MnTeI (Pmmn) by r2SCAN+rVV10 -> electric field gradient Vzz at I -30.4 ×10²¹ V/m², quadrupole asymmetry parameter for iodine 0.07, magnitude of e²qQ/h at the I site 506 MHz, I NQR frequency ν_NQR (highest line) 152 MHz
K3Y2SbTe6 (C2/m) by r2SCAN+rVV10 -> hole mass 2° off the a-axis 0.83 m0, hole eff. mass (b direction) 0.91 m0, hole effective mass at 2° from the normal to the ab plane 13 m0